Computed values

Formula  Space group  Case  Theory  Electron band mass [m_0]
B7NP6  I-4m2  +1.5% biaxial strain in the (001) plane  GFN1-xTB (tight binding)  0.44